Simulation summary

triclinic Al1 Au4 Cu5(122) slab in P-1, No. 2 by DFT-r2SCAN → specific surface energy 1.15 J/m²
tetragonal Li12 Na3 O16 Rb1 Si4(130) slab in I4/m, No. 87 by DFT-r2SCAN → specific surface energy 1.00 J/m²